NH<sub>2</sub>-functionalized (101) face of α-cristobalite SiO<sub>2</sub> (4.9 groups/nm²), cell's unreacted N-H bonds (14, held in place) around the step N-H* + SiMe3(NMe2) → N-SiMe3* + HNMe2, A<sub>cell</sub> = 1.6 nm² by PBEsol Born charges (remark: not checked against measurements; one of several forms of this termination; rough, from few k-points) => total IR intensity of their stretching modes before the reaction step (electric field normal to the surface) 68 km/mol
H in place of O at the 180° domain wall on (100) in polar orthorhombic (Pca21) Hf0.5Zr0.5O2, with the tetragonal pattern reversed and the polar layers in register, cations ordered in planes that alternate along c, charge +1, defect at (0.25, 0.75, 0.25) of the non-polar parent's cell, 3-fold O site, one defect per 51 Å² of wall by LDA on r2SCAN+rVV10 geometries (remark: not checked against measurements; the two domains differ here, though by symmetry they shouldn't; uncorrected for its images' field, which can attract the wall) => unsigned energy difference of the defect between the two domains 0.071 eV
individual Mo ad-atom on Mo(110) whose topmost layer has one in four atoms replaced by Zr by RPBE (remark: the same calculation in r2SCAN+rVV10 missed its lab check on metal adatoms; the added element's arrangement is assumed) => energy change on adsorbing an isolated atom on the surface (negative if bound) -4.780 eV
NiSi (110) twin boundary (MnP type) by r²SCAN (remark: not checked against measurements) => excess energy of the grain boundary per unit area 0.647 J/m^2, V<sub>exc</sub> per unit area -0.05 Å
one added water molecule (whole or as two hydroxyls) in amorphous In-Ga oxide (In:Ga = 1:2), at a site beside a void where it rests at charge 0 as two hydroxyls, with O bonded to Ga at 1.97 Å, In at 2.20 Å, In at 2.64 Å, and O bonded to Ga at 1.90 Å, Ga at 1.97 Å, Fermi level at the conduction band minimum, against water vapour by HSE06 (relaxed in HSE06) (remark: a learned potential made the glass; not checked against measurements, and a related check on crystals missed; without dispersion; one site in one model) => charged-state formation energy (q = 0) -0.79 eV
amorphous In-Zn oxide (In:Zn = 1:2), In atom (bonded to 5 O; 2.75 Å from the defect) at interstitial H (charge -1; as a hydroxyl; nearest metals Zn at 2.3 Å, Zn at 2.4 Å, Zn at 2.5 Å, In at 2.8 Å and Zn at 3.0 Å) by r²SCAN (remark: such values missed their lab check, which had only other elements; a learned potential made the glass; metals trap two of the electrons, and in HSE06 such forms are almost never as stable as charge +1) => ¹¹⁵In NQCC (C_Q) 80 MHz, asymmetry parameter of the nuclear quadrupole interaction 0.61
SrTiO<sub>3</sub>/CaTiO<sub>3</sub> superlattice (perovskite structure, (111) orientation), 1 and 1 cation planes in turn, stress-free, space group Pmn21, pseudocubic axes a ≤ b ≤ c by GGA-PBEsol (remark: not checked against measurements; omits the quantum motion that keeps real SrTiO3 non-polar) => average a-axis polar displacement of titanium atoms 0.000 Å, average polar displacement of Ti along b 0.045 Å, mean Ti polar displacement along the c axis 0.045 Å
gas-phase reaction Al(CH3CH(CH2)CH3)2(N(CH3)2) → Al(CH3CH(CH2)CH3)(CH3CHCH2)(N(CH3)2) + CH3 by a collision-limit estimate on r2SCAN-D4//PBE0-D3(BJ) with Lindemann falloff (remark: not checked against measurements) => log10 of the upper limit to the rate constant in s⁻¹ at 300 °C in 100 Pa of N<sub>2</sub> -7.5
otherwise H-covered diamond(111), reaction CH3* → CH2* + H* (decomposition of an adsorbed fragment; the group's H moves to a surface C atom that is two bonds from its site) at two neighbouring top atoms (C-CH3 and bare C), 0.88 nm² cell by transition-state theory on r2SCAN+rVV10 (remark: this method missed its lab check on barriers) => log₁₀[k(700 °C)/s⁻¹] for the barrier-crossing step 7.2, log₁₀[k(900 °C)/s⁻¹] for the barrier-crossing step 8.2, log₁₀[k(1100 °C)/s⁻¹] for the barrier-crossing step 8.9
diamond cubic elemental silicon, sulfur–carbon defect pair (S<sub>Si</sub>–C<sub>Si</sub>), charge +1, spin 1/2, about C3v symmetry, nucleus: Si with 4 Si at 2.34 to 2.41 Å, 3.75 Å from the atom with the most spin, mean of 6 alike by HSE (remark: sensitive to the k-mesh) => net unpaired spin inside the atomic Voronoi polyhedron 0.012 electrons, s-projected spin magnetization within the atom's PAW sphere 0.001 electrons, l = 1 component of the spin population in the atom's PAW sphere 0.004 electrons
gas-phase reaction Sn(OMe)4 + NH3 → Sn(NH2)(OMe)3 + MeOH by PBE0-D3(BJ) (remark: not checked against measurements; the saddle lies below the separated products; the reactants first form a complex; the barrier from the reactants' complex may be much higher) => enthalpy of activation at 298 K (one step, relative to separated reactants) -7.7 kJ/mol, activation entropy ΔS‡ at 298 K and 1 bar, elementary step, referenced to the isolated reactants -162 J/(mol K)
the aqueous conversion of [Fe(C2H8NO)2(OH)2(H2O)2]³⁺ (octahedral, sextet, ligand bound by 2 alcohol OH, protonated at amine N ×2 and coordinated alcohol O ×2) to [Fe(C2H7NO)2(H2O)3]³⁺ (octahedral, sextet, ligand bound by 1 alcohol O, 1 alcohol OH and 1 amine N, protonated at amine N and coordinated alcohol O), balanced by liquid water; ligand, in any protonation state: ethanolamine by r2SCAN-D4/SMD//B3LYP-D4 with no outer waters (remark: not checked against measurements) => standard free energy change ΔG° at 25 °C 1.5 kJ/mol
low-density amorphous InGaZnO<sub>4</sub> (5.53 g/cm³), O atom (neighbours Ga at 1.83 Å (which has 4 O), Zn at 1.91 Å (4 O), In at 2.13 Å (5 O); 3.3 Å from the defect) at an O vacancy holding one H (charge -1; as H on metal; the missing O was bonded to 1 Ga and 2 Zn; nearest metals Ga at 1.6 Å, Zn at 2.4 Å, Zn at 2.8 Å, Zn at 3.3 Å and Ga at 3.3 Å) by r²SCAN (remark: not checked against measurements; a learned potential made the glass; metals trap two of the electrons, and in HSE06 such forms are almost never as stable as charge +1; without the cell's charged background, about 0.2 eV higher per unit of positive charge; with the core hole its sign may differ) => initial-state contribution to the O 1s binding energy shift from the average over O atoms in the defect-free film -0.71 eV, initial-state oxygen 1s core-electron binding energy minus that of the same atom without the defect -1.22 eV
H-terminated Ge(111), reaction GeH2(g) + H* → GeH3* (insertion in a surface bond) at a surface Ge atom, lateral cell area of 1.25 nm² by r2SCAN+rVV10 => ZPE(TS) − ZPE(adsorbed state) -0.02 eV, zero-point correction to E<sub>TS</sub>, with the separated reactants as the zero of energy 0.05 eV, change in the pre-reaction adsorption energy on including ZPE 0.07 eV, ZPE contribution to the overall reaction energy, from the separated reactants to the product 0.14 eV
tetragonal (P42/nmc) HfO2 with Ce on 12.5% of the cation sites, with the dopants clustered on neighbouring sites, stress-free, Hf28Ce4O64 cell by r2SCAN+rVV10 (remark: not checked against measurements; the tetragonal cell is distorted, and is tetragonal only on average) => calculated energy band gap (counting any defect levels) 2.43 eV
polar dissociation of an isolated AlCl₃(NH₃) molecule to AlCl₃⁻ and NH₃⁺ by electron impact by ωB97M-V//ωB97X-D3(BJ) (remark: not checked against measurements) => thermodynamic threshold energy at 0 K 10.45 eV